Q: What does r2SCAN meta-GGA give for cubic GaBF₄ (P2₁3)?
A: The mass per unit volume is 2.97 g/cc, the energy relative to the most stable decomposition products is 28 meV per atom and the cohesive energy (E_coh) is 4.67 eV per atom.

Q: What does r2SCAN, harmonic give for trigonal CaBAsO₅ (P3₁)?
A: The lowest optical phonon frequency ω_opt(Γ) in r2SCAN (< 0 if imaginary) is 74 cm-1, the highest optical phonon frequency at the Gamma point calculated with r2SCAN without LO/TO splitting is 1176 cm-1, the lowest cell-doubling phonon frequency (r2SCAN, negative if imaginary) is 64 cm-1, the wavenumber of the largest imaginary mode at the r²SCAN level (written as negative, 0 if absent) is 0 cm-1, the r²SCAN maximum phonon frequency ω_max is 1190 cm-1 and the avg. phonon freq. (DFT, r2SCAN) is 483 cm-1.

Q: What does r2SCANh give for triclinic Zn₈Ta₇O₂₄(NSO₃) (P1)?
A: The calculated direct band gap is 4.65 eV, the mass per unit volume is 6.91 g/cc and the energy relative to the most stable decomposition products is 77 meV per atom.

Q: What does HSE06 hybrid DFT give for triclinic CuHf₃V₈O₂₄ (P-1)?
A: The volume per atom is 13.0 A^3/atom.